crystal & theory & remark & result \\
\hline
P63/mmc Ti3AlC2(0001) on P21/m ZrSe3(001) & r2SCAN+rVV10 & this method failed a lab check: work of separation & work of separation 3.27 J/m² \\
I41/amd Sn(100) on P21212 As2SO6(001) & r2SCAN+rVV10 & this method failed a lab check: work of separation & work of separation 0.28 J/m² \\
Bi₂O₃(111̄)/MgBr₂(0001) interface & r2SCAN+rVV10 & - & work of separation 0.23 J/m²; shortest distance across 3.42 Å; interface dipole 0.13 eV \\
Sr₂Nb₂O₇(010)/ZnSiAs₂(110) interface & r2SCAN+rVV10 & - & work of separation 1.01 J/m²; shortest distance across 1.73 Å; interface dipole -1.48 eV \\